Computed values

rhombohedral CdCsN3O6 in R3, rhombohedral, neutral N vacancy, 33-atom host supercell | LDA | net spin magnetization integrated over the cell 1 Bohr magnetons | highest spin moment of any atom 0.529 Bohr magnetons
AuIn2 in Fm-3m, Ag substituting for In, 1 in 16 | r2SCAN | cell parameter a 6.549 Å | avg. dopant–NN distance (4 neighbors) 2.877 Å | volumetric strain based on volume per atom -0.783 %
orthorhombic InSTe(100) surface in Cmcm, orthorhombic, film 7.8 angstroms in thickness | mBEEF | work function φ 5.41 eV
trigonal Cu2Ga2MgSc(11-20) surface in P-3m1, trigonal, film 6.4 angstroms in thickness | HISS+SOC (remark: doubtful: it includes the strain energy of another functional's geometry) | γ_surf 1.51 J m⁻²
tetragonal TiW8(110) surface in I4/mmm, tetragonal, film 6.7 angstroms in thickness | r2SCAN | work function φ 4.94 eV
LaRuIn5 in P4/mmm, neutral Ru vacancy, 28-atom cell, from the pure elements | HSE06 (remark: doubtful: it includes the strain energy of another functional's geometry) | defect formation energy 0.91 eV
orthorhombic Sr2SnO4 (strontium orthostannate) in Cmce, orthorhombic, (110) slab, film 10.4 angstroms in thickness | r2SCAN+D3(BJ) | electron affinity 2.57 eV
Bi2S3Sb2Te3, Pb substituting for Bi in a sheet, 1/4 substitution | PBEsol | computed energy gap between occupied and unoccupied states 0.000 eV
FeNiPt2, (100) thin film, approximately 9 Å thick, with Co on the outermost Fe sites | HSE06 | work function φ 4.81 eV
trigonal HgSeSn(11-20) surface in P3m1, trigonal, film 4.1 angstroms in thickness | TASK | ionisation energy 5.01 eV
Ba3Sc2ZrO9 in P-3m1 | OFR2 | average DOS within approximately ±0.4 eV of the Fermi level 0.811 states/eV per atom
CoIrSi4 in P4/mmm, Cu substituting for Ir, 1 in 4 | r2SCAN | average DOS within approximately ±0.4 eV of the Fermi level 0.258 states/eV per atom
CdAl2SnO6 in R3, neutral Cd vacancy, 40-atom cell | LDA | computed maximum bandgap in the neighbourhood of the Fermi energy 2.104 eV | computed energy gap between occupied and unoccupied states 0.000 eV
tetragonal PdZn3 in I4/mmm, tetragonal, neutral Pd vacancy, 36-atom simulation cell, Zn-rich chemical potentials | PBEsol | defect formation energy 0.67 eV
orthorhombic AsIn4N2P in Pmm2, orthorhombic, Si substituting for P, 1/4 substitution | r2SCAN | computed energy gap between occupied and unoccupied states 0.000 eV
Hf4ZnGa in P4/mcc, Si substituting for Ga, 1 in 4 | r2SCAN+SOC (remark: doubtful: it includes the strain energy of another functional's geometry) | substitution energy -0.96 eV